Y-Cu-Sn compound Y₂Cu₂Sn [Cmmm, #65]; DFT-r2SCAN; magnetic moment per atom 0.00 μB per atom
Y2CuAl3 [Cm]; DFT-r2SCAN; magnetic moment per atom 0.09 μB per atom
AlB₂BiO₆ [R3̄, #148]; HSEsol; magnetic moment per atom 0.00 μB per atom
HfSe2S [P21/m]; r2SCAN+rVV10; magnetic moment per atom 0.00 μB per atom
Mn3GaN [Pm-3m]; DFT-r2SCAN; magnetic moment per atom 0.69 μB per atom
lanthanum mercury sulfide (La₂HgS₄) [C2/m, #12]; DFT-r2SCAN; magnetic moment per atom 0.00 μB per atom
strontium palladium arsenide (SrPd₃As₂) [C2/m, #12]; DFT-r2SCAN; magnetic moment per atom 0.00 μB per atom
Ti3GaC4 [Pm-3m]; DFT-r2SCAN; magnetic moment per atom 0.00 μB per atom
Ti-Rh compound Ti₄Rh₃ [I4/mmm, #139]; r2SCAN-L; magnetic moment per atom 0.00 μB per atom
Zr-Cd compound Zr₅Cd₃ [P4/mmm, #123]; DFT-r2SCAN (remark: the magnetic order is undecided); magnetic moment per atom 0.07 μB per atom
titanium vanadium tin carbide (TiVSnC) [P6₃mc, #186]; DFT-PBEsol; magnetic moment per atom 0.00 μB per atom
La2FeAlO6 [R-3]; DFT-r2SCAN; magnetic moment per atom 0.00 μB per atom